{"formula": "CsMn2P2", "sg": "I4/mmm", "case": "neutral vacant Mn site (VMn), 25-atom cell, from the pure elements", "xc": "DFT-LDA", "remark": "doubtful: it includes the strain energy of another functional's geometry", "formation energy [eV]": 1.62}
{"formula": "HfWO5", "sg": "Pmc21", "xc": "GGA-PBEsol", "formation energy [eV/atom]": -2.48}
{"formula": "karrooite (MgTi2O5)", "sg": "Cmcm", "case": "(001) surface plane, 5.1 Å film", "xc": "RPBE", "electron affinity [eV]": 2.89}
{"formula": "LaSbTe", "sg": "P4/nmm", "xc": "GGA-PBEsol", "remark": "doubtful: it includes the strain energy of another functional's geometry", "formation energy [eV/atom]": -1.28}
{"formula": "WMoTe4", "sg": "Cm", "case": "2D slab, 1 layer", "xc": "PET-OMat-S+D3(BJ) (machine-learned potential)", "formation energy [eV/atom]": -0.05}
{"formula": "Ca4SnPbO8", "sg": "P2/m", "xc": "MACE-MPA-0 (machine-learned potential)", "shear modulus (Hill average) [GPa]": 55.43, "Young's modulus (Hill average) [GPa]": 142.7, "highest zone-centre vibration of the computed cell [cm⁻¹]": 557.2, "energy of mixing from Ca2PbO4 and Ca2SnO4 in the Pbam structure [meV/atom]": 3.441, "Poisson's ratio (Hill average)": 0.287, "longitudinal speed of sound in a polycrystal [km/s]": 5.954}
{"formula": "brucite-type CdH2O2", "case": "neutral vacant Cd site (VCd), 30-atom cell", "xc": "r²SCAN+rVV10", "mean outward shift of the defect site's first shell of neighbours [Å]": 0.222, "largest shift of a host atom [Å]": 0.588}
{"formula": "NbTi3O8", "sg": "Pmm2", "case": "neutral vacant O site (VO) (site 6 of 6), 24-atom cell", "xc": "r²SCAN", "mean outward shift of the defect site's first shell of neighbours [Å]": 0.013, "largest shift of a host atom [Å]": 0.154}
{"formula": "Bi3SbTe6", "sg": "Cm", "case": "sheet, 1 layer", "xc": "PBE+D3(BJ)", "cleavage energy [J/m2]": 0.47}
{"formula": "In5P4As(100) slab", "sg": "Imm2", "case": "6.4 Å film", "xc": "HSE06@PBE", "electron affinity [eV]": 4.32}
{"formula": "ScCoSi", "sg": "Fmmm", "xc": "GGA-PBEsol", "density of states within about 0.4 eV of the Fermi level [states/eV per atom]": 0.763}
{"formula": "HfZr2AlC4", "sg": "Pmmm", "xc": "SevenNet-0 (machine-learned potential)", "bulk modulus [GPa]": 240}
{"formula": "Os2P2NCl", "sg": "Pc", "xc": "HSE06@PBE", "theoretical smallest direct gap [eV]": 1.146}
{"formula": "Sn4Se7S", "sg": "P3m1", "xc": "PET-OMAD-S+D3(BJ) (machine-learned potential)", "remark": "doubtful: it relaxed to a cell whose proportions differ from the given one's by over 8%", "shear modulus (Hill average) [GPa]": 20.90, "Young's modulus (Hill average) [GPa]": 54.57, "highest zone-centre vibration of the computed cell [cm⁻¹]": 273.2, "energy of mixing from SnS2 and SnSe2 in the P-3m1 structure [meV/atom]": 4.194, "Poisson's ratio (Hill average)": 0.306}
{"formula": "HfZr3O8", "sg": "Pmm2", "case": "neutral O vacancy (site 5 of 6), 24-atom cell", "xc": "GGA-PBEsol", "theoretical widest gap near the Fermi level [eV]": 2.518, "theoretical gap between filled and empty levels [eV]": 0.973}
{"formula": "Cu2SSe", "sg": "P3m1", "case": "neutral S vacancy (site 2 of 3), 36-atom cell, from the pure elements", "xc": "PET-OMat-S (machine-learned potential)", "formation energy [eV]": 1.21}